- SnS2, neutral S vacancy in a sheet, 36-atom cell: HSE06 computed widest gap near the Fermi level 1.406 eV, computed gap between filled and empty levels 1.406 eV
- Si2TeS3 in C2, neutral S-on-Te antisite, 36-atom cell: WC computed widest gap near the Fermi level 2.197 eV, computed gap between filled and empty levels 2.197 eV